Calculated properties

Compound; System; Functional; Remark; Result
N dopant at the O site of amorphous Ga-Zn-O with cation ratio Ga:Zn = 1:1; O site, originally CN = 4 with r(Ga–O) = 1.92, 1.96 Å and r(Zn–O) = 2.00, 2.21 Å; r2SCAN; "a learned potential made the glass; not checked against measurements, and a related check on crystals missed; a single hole may be bound too weakly; one site in one model"; "trap depth Ec − Et (0/-1) 1.26 eV; trap level Et − Ev (0/-1) 0.44 eV"
O at an interstitial site in low-density amorphous InGaZnO4, ρ = 5.24 g cm⁻³; incorporated as peroxide when the defect charge is 0, one O forming bonds of 2.14 and 2.15 Å to In, the other of 2.04 Å to Zn and 2.28 Å to In; r2SCAN; "a learned potential made the glass; not checked against measurements, and a related check on crystals missed; a single hole may be bound too weakly; one site in one model; includes a lasting rearrangement of the glass"; "trap depth Ec − Et (-1/-2) 1.24 eV; trap level Et − Ev (-1/-2) 0.11 eV"
F on O's site in amorphous In-Ga oxide (In:Ga = 3:1); at an O site originally bonded to Ga at 1.84 Å, Ga at 1.98 Å, In at 2.24 Å, In at 2.43 Å; HSE06; "a learned potential made the glass; not checked against measurements; one site in one model"; trap depth Ec − Et (+1/-1) -1.39 eV
self-trapped hole center in the peroxide configuration (q = +2) in amorphous In-Ga-Zn oxide (4:2:3 cation ratio); on atoms up to a few Å from a valence-band-edge O atom initially bound to Ga at 1.83 Å and to Zn at 1.89 and 1.92 Å; HISS; "a learned potential made the glass; not checked against measurements, and a related check on crystals missed; one site in one model"; "trap depth Ec − Et (+2/0) 1.79 eV; trap level Et − Ev (+2/0) 1.25 eV"